We ran PET-OMat-S (machine-learned potential) on SrPdMnGe2 in I-4m2 (remark: without LO-TO splitting) and found that its top optical phonon is 241 cm⁻¹.